At the DFT-r2SCAN level, Ta₃Mo₂Au (space group P4/mmm, No. 123) shows a ΔHf of -0.13 eV atom⁻¹. At the r2SCAN+rVV10 level, Rb3TlNp3S8 (space group R-3m) shows a ΔHf of -1.58 eV atom⁻¹.